Computed values

Calculations on one Ag atom on a suspended graphene membrane with a four-atom pore made by removing one C and the three atoms bonded to it (at the site with the largest binding energy) with r2SCAN+rVV10 (remark: the spin state depends on the k-mesh) yield a Hirshfeld magnetic moment of Ag of 0.03 μB and a total magnetisation of 1 μB.